First-principles data

a-InGaO (In:Ga = 2:1), Ga atom (bonded to 6 O at 1.91 to 2.12 Å), pristine, quenched model 2; LAK on r²SCAN geometries (remark: such values missed their lab check; a learned potential made the glass; the sign means little, as η is near 1); C_Q(⁷¹Ga) 17.4 MHz
amorphous SiO2 with 4.1 OH per nm², band of the skeletal bend at Si bonded to C and three O (mixed with the antisymmetric Si-O stretch of O bonded to C and Si; one mode per cell) at the reacting site after the step O-H* + Si(nPr)(OMe)3 → O-Si(nPr)(OMe)2* + MeOH, 1.5 nm² cell; PBEsol (remark: such values missed their lab check in r2SCAN+rVV10; one small patch, and a learned potential made the glass; the product may have lower forms); harmonic normal-mode frequency 804 cm⁻¹
LaCl3(10-10), top La atom (originally bonded to 8 Cl) carrying 3 H (the surface has 3 Cl fewer), 1.96 nm² cell; r²SCAN+rVV10; Bader charge q of the lanthanum atom 2.08 e; Σq_Bader over the ligands -1.89 e; outward atomic displacement of La -0.35 Å; minimum bond length of the La atom to the surface 2.84 Å; remaining surface coordination of the La atom, ligands excluded 5
t-Hf0.5Zr0.5O2 (P42/nmc), film constrained in plane to the (101) net of the polar phase, biaxially strained by -2%, own lowest-energy orientation, alloy modeled by one Hf16Zr16O64 SQS; r²SCAN+rVV10; Hf effective coordination number 6.6; average bond length of Hf 2.127 Å; Zr effective coordination number 6.7; average bond length of Zr 2.140 Å; O effective coordination number 3.3; average bond length of O 2.133 Å
AsH2AsH⁺ formation from gas-phase As2H4 (e⁻ + As2H4 → AsH2AsH⁺ + H + 2e⁻), parent molecule: diarsane; PBE0-D3(BJ)//ωB97X-D3(BJ); 0 K thermochemical limit for the reaction 11.14 eV
wurtzite AlN co-doped with In (12.5% of cation sites) and La (12.5% of cation sites), σ = 0, single SQS configuration, Al36In6La6N48; r²SCAN+rVV10 (remark: not checked against measurements); lattice parameter a 3.261 Å; c 5.212 Å
the gas-phase dissociative ionization e⁻ + SiCl3(Me-amd) → SiCl3⁺ + Me-amd + 2 e⁻, Me-amd: N,N'-dimethylacetamidinato; r²SCAN-D4//ωB97X-D3(BJ) (remark: not checked against measurements); 0 K thermochemical limit for the reaction 11.96 eV
H(ads) on the Si-terminated (111) face of NiSi2, weakest-bound of 5 H_ads per cell (9.8 nm⁻²), lowest-energy site, the rest coadsorbed; rev-vdW-DF2; z(H) − z(top atoms of clean surface) 0.74 Å; nearest-neighbor H–Ni distance 1.54 Å; nearest-neighbor H–Si distance 1.86 Å; distance from H to its nearest H neighbor in the adlayer 2.20 Å; Bader charge of the hydrogen atom -0.28 e
otherwise H-covered 4H-SiC(0001) with bilayer steps, reaction C2H4(g) → C2H4* (addition to dangling bonds; one C atom bonds to the bare site) at a bare C atom at a step's edge, a neighbouring C bears H, 2.62 nm² cell; transition-state theory on rev-vdW-DF2//r²SCAN+rVV10 (remark: r2SCAN+rVV10 missed its lab check on barriers); log10 of the number of barrier crossings per second per free site from the gas at 1 Torr, 1100 °C 1.8; log10 of the number of barrier crossings per second per free site from the gas at 1 Torr, 1350 °C 2.0; log10 of the number of barrier crossings per second per free site from the gas at 1 Torr, 1600 °C 2.1
SiH4 adsorbed on the Co/Si termination of CoSi(100); rev-vdW-DF2; ΔZPE_ads 0.02 eV; net charge of the adsorbed species by Bader analysis -0.16 e; ΔΦ (after minus before adsorption) at one adsorbate per 1.17 nm² -0.18 eV; highest unscaled harmonic adsorbate frequency ω_max 2142 cm⁻¹
ionizing collision of an electron with a free MnI2 molecule producing MnI + I⁺ + 2e; ωB97M-V//ωB97X-D3(BJ) (remark: not checked against measurements; includes a large, rough spin-orbit shift); 0 K thermochemical limit for the reaction 13.59 eV
copper [Fm-3m], foreign Ru atom on the (111) crystal face, Ru substituting for a surface-layer Cu atom at the foot of the close-packed B-type step (triangular microfacet) on unreconstructed vicinal (332), terrace width 11.7 Å, one Ru per 7.6 Å of step; PBEsol (remark: converged only to about 0.04 eV); work function change relative to the clean surface 0.12 eV